Computed values

NiCoO3 in R-3, #148 by optB88-vdW -> mean atomic volume 8.9 Å³/atom
In12NiCo in I4/mmm, #139 by MGGAC -> theoretical electronic band gap 0.00 eV